Simulation summary

Within LAK ΔSCF on r2SCAN geometries, a Zn atom (with a share of the trapped electrons; neighbours O at 1.99, 2.13 and 2.15 Å; H at 2.20 Å; nearest metal Zn at 2.53 Å; 1.63 Å from the defect) at an O vacancy holding one H (charge -1; as H on metal; the missing O was bonded to 1 In, 1 Ga and 2 Zn; nearest metals Zn at 1.6 Å, Zn at 1.8 Å, Ga at 2.2 Å, In at 2.3 Å and Zn at 2.6 Å) in amorphous In-Ga-Zn oxide (In:Ga:Zn = 1:3:6) (remark: not checked against measurements; a learned potential made the glass; it may ionize in a larger cell; metals trap two of the electrons, and in HSE06 such forms are almost never as stable as charge +1; without the cell's charged background, about 0.2 eV higher per unit of positive charge) is found to have a Zn 2p BE shift vs. mean Zn BE of the defect-free film of -0.24 eV.
Within r2SCAN, an O atom (bonded to 3 Ga; 2.88 Å from the defect) at an O vacancy (charge 0; the missing O was bonded to 1 Ga and 2 Zn; nearest metals Ga at 1.4 Å, Zn at 1.5 Å, Zn at 1.8 Å, Ga at 3.3 Å and Ga at 3.4 Å) in Ga-Zn-O in the amorphous phase (Ga:Zn at. ratio 1:1) (remark: not checked against measurements; a learned potential made the glass; with the core hole its sign may differ) is found to have an initial-state O 1s core-level binding energy shift relative to the O average in the defect-free film of 0.11 eV and an O 1s binding energy shift in the initial-state approximation, relative to the same atom without the defect of -0.20 eV.
Within CCSD(T)//ωB97X-D3(BJ), gaseous SnCl2(NMe2) (name: dichloro(dimethylamido)tin) (remark: not checked against measurements) is found to have a vertical IE of 8.91 eV, a vertical electron affinity (VEA) of 2.59 eV, an adiabatic electron affinity (EA_a) of 3.20 eV and a vertical electron detachment energy of the anion of 3.83 eV.
Al3Ta (I4/mmm, no. 139) (D022 lattice held at a constant hydrostatic tension of 2 GPa and strained in tension along [001], other stresses relaxed, stress and strain counted from the hydrostatically loaded state) was studied in r2SCAN (remark: past the first instability in r2SCAN), where its true stress σ at a tensile strain of 15% equals 27.4 GPa, its true stress σ at a tensile strain of 17.5% equals 29.2 GPa, its true stress σ at a tensile strain of 20% equals 30.4 GPa, its true stress σ at a tensile strain of 22.5% equals 30.9 GPa, its true stress σ at a tensile strain of 25% equals 31.0 GPa and its true stress σ at a tensile strain of 27.5% equals 30.6 GPa.
aqueous Si-N bond scission in Si(NHSiH3)2(OH)-NHSiH3 (a cluster representing silicon nitride) by H3PO4 in the presence of H3O⁺ (with 3 extra water molecules treated explicitly, 1 mol L⁻¹ preassembled etchant, via an associative pathway) was studied in PBE0-D3(BJ)/SMD//B3LYP-D4 (remark: this method missed its lab check), where its G(TS3, Si-N breaking) − ΣG(isolated reactants) at 25 °C equals 10.9 kJ/mol and its product-complex free energy at 25 °C, referenced to the free reactants equals -32.7 kJ/mol.
Within r2SCAN+rVV10, the etch step (*Ge)SiCl3 → *GeCl + SiCl2(g) (SiCl2 leaving) on H-Ge(111) surface with each top Ge atom singly terminated (1.25 nm² slab model) (remark: this method missed its lab check on barriers; the products lie above the transition state; the saddle covers only part of the step) is found to have an activation energy barrier of 1.99 eV and a largest forward energy span between any two states of the reaction profile, including desorption of 2.32 eV.
Within DD-PBE0 on HSE06 geometries, substitutional Ca on the Y site complexed with an O vacancy in cubic Y2O3 (Ia-3, no. 206) (charge 0, spin 1/2, on the Y site with 6 O at a mean 2.28 Å, about C1 symmetry, nucleus: O with 4 Y at 2.26 to 2.33 Å, 2.3 Å from the atom with the most spin) is found to have a ¹⁷O isotropic hyperfine coupling constant of -8.91 MHz, an axial component of the ¹⁷O hyperfine tensor, (A∥ − A_iso)/2 of -1.91 MHz, a ¹⁷O quadrupole coupling constant of -1.00 MHz and an atomic spin population (Voronoi partitioning) of 0.035 electrons.
the gas-phase dissociative electron attachment e⁻ + MgCp(SiH3) → MgCp⁻ + SiH3 was studied in r2SCAN-D4//ωB97X-D3(BJ) (remark: not checked against measurements), where its 0 K thermochemical limit for the reaction equals 1.69 eV.
Within r2SCAN with half a core hole, a hydroxyl's O at interstitial H (charge +1) in amorphous indium gallium zinc oxide with an atomic ratio of In:Ga:Zn = 3:1:1 (remark: such values missed their lab check; a learned potential made the glass; some sites aren't minima in HSE06; some sites include a lasting rearrangement of the glass) is found to have a mean O K-edge XAS centroid shift over 32 sites, relative to the same atom in the defect-free structure of 1.45 eV, a defect-induced shift of the O K-edge XAS centroid for the same atom (lowest of 32 sites) of 1.09 eV, a defect-induced shift of the O K-edge XAS centroid for the same atom (highest of 32 sites) of 2.04 eV, a 1σ width of the distribution of O K-edge absorption centroid shifts over 32 sites of 0.22 eV, an average shift in the center of gravity of the O K-edge absorption relative to the same atom without the defect (5 sites with 2 In and 1 Zn nearest neighbors) of 1.51 eV and a ΔE_centroid(O K-edge), defect minus pristine at the same atom, mean of 13 sites bonded to 3 In of 1.44 eV.
P42/nmc-phase Hf0.75Zr0.25O2 whose cation sites are 3.12% Ca and whose O sites are 1.56% vacant, the vacancies compensating the dopant (zero external stress, random alloy modelled by one Hf23Zr8CaO63 SQS) was studied in r2SCAN+rVV10, where its ECN of Ca equals 6.6, its mean bond distance of Ca to its bonded neighbours equals 2.319 Å, its ECN of Hf equals 6.6, its mean bond distance of Hf to its bonded neighbours equals 2.136 Å, its ECN of Zr equals 6.6 and its mean bond distance of Zr to its bonded neighbours equals 2.151 Å.
gaseous V(O)Et3 (name: triethyloxovanadium) was studied in G0W0@ωB97X-D3(BJ)//ωB97X-D3(BJ) (remark: not checked against measurements), where its E_B of occupied level 13 (numbered from the HOMO, degenerate levels grouped) equals 23.9 eV and its E_B of occupied level 14 (numbered from the HOMO, degenerate levels grouped) equals 27.1 eV.
Within HSE06 ΔSCF on r2SCAN+rVV10 geometries, a C atom (in C5H16NSi, which has no bond to the surface; bonded to 3 H and N; one of 2 alike) of reacted SiMe3(NMe2) (turned into C5H16NSi (with H from the slab, with no bond to the surface)) on zinc-blende ZnS(110) with mixed molecular and dissociated H2S, one per top Zn, one third as SH and H (adsorbed at a surface density of 0.82 × 10¹⁴ per cm²) (remark: not checked against measurements; the surface is metastable, as it has a lower form; other products may be lower) is found to have a C 1s core-level shift (CLS) from the C site with 3 H and one N as nearest neighbors in an isolated DMATMS molecule of 0.61 eV.
Within HSE06-D3(BJ) on r2SCAN+rVV10 geometries, a bilayer of α-In2Se3-type Al2Te3 (fourfold side down) midway between AbBcA BcCaB and AbBcA CaAbC stacking (sites lettered from the bottom, anions in capitals) (remark: not checked against measurements; rough, as the gap is nearly or fully closed; sensitive to the layer spacing, which this method didn't relax) is found to have a stacking energy relative to AbBcA BcCaB of 37.51 meV per unit cell.
Interstitial Fe in 2H-MoSe2 (P63/mmc) was studied in HSE06 (remark: a lower state may be missing; a charge may not be stable; this method missed its lab check), where its minimum stable charge state equals -1 e.
Within optB88-vdW//rev-vdW-DF2, the reaction Ti(N(CH3)2)2Cl2* → Ti(N(CH3)2)2Cl* + Cl* on Al-terminated Al3Ti(110) precovered with 2.9 N(CH3)2 per nm² (1.4 nm² cell) (remark: the same calculation in rev-vdW-DF2 missed its lab check on clean surfaces' barriers; the layer rearranges into a higher form than its reference, and a lower one may exist; the barrier may be too high, as the path starts above the reactants' lowest state; the program warned about an electronic state) is found to have a forward activation barrier from the adsorbed reactant of 0.56 eV.
Substitutional Ag on the Ga site in wurtzite GaN (charge 0, spin 1, about Cs symmetry, nucleus: Ag with 4 N at 2.13 to 2.18 Å, part of the defect, 2.18 Å from the atom with the most spin) was studied in r2SCAN on HSE06 geometries (remark: transition-metal guests' couplings missed their lab check; the orbital term is left out, and may be large), where its anisotropic ¹⁰⁷Ag hyperfine constant b (A_∥ = a + 2b) equals -5.75 MHz.